Calculated properties

With r2SCAN, we obtain for a regular C-C bond with added S near the interface of SiO2 on the polar faces of 4H-SiC (model 4) (1.1 Å from the SiO2/4H-SiC(0001) Si-face interface (interface 1), on the 4H-SiC side) (remark: one site in one model; one charge is only metastable; the same calculation in HSE06 missed its lab check) a -1/-2 trap level above the valence band edge of 4H-SiC of 3.10 eV.